HSE06 gives BaHfS₃ (barium hafnium sulfide) (space group Cmmm) a calculated maximum bandgap in the neighbourhood of the Fermi energy of 1.634 eV and a calculated electronic gap between occupied and empty levels of 1.634 eV.